Formula, Case, Method, Remark, Heaped or upright minus flat-lying energy difference [eV]
"Sn_6 supported on CH3-passivated Si(111), every top-layer Si atom capped by a single CH3", non-reacted adsorption configuration, HSE06+D3(BJ)//r²SCAN+rVV10, the same calculation in r2SCAN+rVV10 missed its lab check, -1.33